At the r2SCAN meta-GGA level, HfO<sub>2</sub> (Pbcn, SG 60) with silicon at 6.25% of cation sites (epitaxially strained to the (001) plane of the polar phase at -1% biaxial strain, in its own lowest-energy orientation, single Hf<sub>30</sub>Si<sub>2</sub>O<sub>64</sub> SQS) (remark: not checked against measurements) shows a theoretical energy gap (counting any defect levels) of 4.8 eV.

According to HSE06 on r2SCAN+rVV10 geometries, a rutile TiO<sub>2</sub>/HfO<sub>2</sub> (001) superlattice (1 and 1 cation planes in turn, stress-free, space group Cmm2) (remark: not checked against measurements) has a theoretical energy gap of 4.2 eV.